First-principles data

Crystal, System, Functional, Remark, Energy of mixing from WMoS4 and WMoTe4 as such sheets [meV/atom]
MoWTeS3, 2D sheet, HSE, doubtful: it includes the strain energy of another functional's geometry, 22.66
MoWTe3S, 2D sheet, Stillinger-Weber (force field), -, 23.27